Computed values

Na2CoAlO4 (Pc) by the RPA on the volume (on r2SCAN's orbitals) => volume in the random-phase approximation 12.92 Å^3/atom
AlRh3O6 (R3) by DFT-r2SCAN => V/N 10.1 Å^3/atom
Mg3BN3 (P63/mmc), (20-21) surface by DFT-r2SCAN (remark: may be polar) => surface energy per unit area 1.37 J m-2
YAgTa2Te6 (P-1) by r2SCAN+rVV10 => largest atom-resolved magnetic moment 0.26 μB